First-principles data

With TASK, we obtain for Zn substituting for In, with H added, near the a-HfO₂/a-In₂O₃ interface (3.1 Å into the amorphous In2O3 from interface 1) (remark: one site in one model; the glass itself may hold the carrier; involves a charge at which the stack's own anions bond to each other; its depth differs with its charge; the same calculation in HSE06 missed its lab check) an ε(+2/0) − E_VBM, a-In₂O₃ of 0.42 eV.